Computed values

r2SCAN+rVV10 predicts that a surface Si atom (bonded to 3 Co and 3 Si, and to Cl of the adsorbate; 0.1 Å below the adsorbate-free surface's top heavy atom; one of 3 alike) beside intact adsorbed BCl3 on adsorbate-free CoSi₂(111) cut to expose an intact Si-Co-Si sandwich layer (coverage 0.91 per nm²) (remark: at best metastable, as a reacted form is lower) has a r(Si-Co) of 2.25 angstrom, a shortest Si–Si bond length of 2.57 angstrom, a maximum Si–Si bond length of 2.58 angstrom and a distance from surface Si to the bonded Cl atom of the adsorbate of 2.36 angstrom.